{"formula": "cubic mercuric telluride (HgTe)", "sg": "F-43m, cubic", "case": "at a pressure of 2 GPa", "xc": "PBEsol", "polycrystalline shear modulus in the Voigt-Reuss-Hill approximation [GPa]": 13.42, "polycrystalline Young's modulus (Hill) [GPa]": 37.07, "stiffness matrix element C11 [GPa]": 61.64, "stiffness matrix element C12 [GPa]": 47.06, "stiffness matrix element C44 [GPa]": 20.18, "ν_VRH": 0.381, "measured": "HgTe (F-43m) at ambient pressure: shear modulus 14.6 GPa (290 K, Hill average from single-crystal stiffnesses), Young's modulus 39.4 GPa (290 K, Hill average from single-crystal stiffnesses), C44 20.4 GPa (single crystal, 290 K), Poisson's ratio 0.35 (290 K, Hill average from single-crystal stiffnesses); HgTe (zincblende, F-43m) at ambient pressure: C11 54.8 GPa (290 K), C12 38.1 GPa (290 K)"}